Calculated properties

gas-phase dissociative ionization e⁻ + SiCpH → SiCp⁺ + H + 2 e⁻ / B2GP-PLYP-D3(BJ)//ωB97X-D3(BJ) (remark: not checked against measurements) / thermochemical threshold at 0 K 8.00 eV
bare Ru(0001) vs. a-SiO2 (4.1 OH/nm²), initial uptake of tricarbonyl(1,3-cyclohexadiene)ruthenium after the inhibitor aniline (100 Pa; a layer with a one-molecule gap in each cell wherever it stays), precursor at 10 Pa / transition-state theory on optB88-vdW//r²SCAN+rVV10 (no better than guessing on published processes) (remark: r2SCAN+rVV10 missed its lab check on sticking probabilities; first steps on ideal surfaces, not a film's selectivity; one patch of a glass that a learned potential made; the limits are for a further step that takes 1 s or no time; the slab has a lower form; this approach missed its lab check on selectivity; uptake on Ru(0001) may be too high; uptake on SiO2 may be too low) / lower limit of log10 of the uptake-rate ratio Ru(0001)/SiO2 at 150 °C 1.5 / lower limit of log10 of the uptake-rate ratio Ru(0001)/SiO2 at 250 °C 2.3 / lower limit of log10 of the uptake-rate ratio Ru(0001)/SiO2 at 350 °C 2.8 / maximum log10 ratio of uptake rates, Ru(0001) over SiO2, at 150 °C (upper bound) 10.0 / maximum log10 ratio of uptake rates, Ru(0001) over SiO2, at 250 °C (upper bound) 10.7 / maximum log10 ratio of uptake rates, Ru(0001) over SiO2, at 350 °C (upper bound) 9.7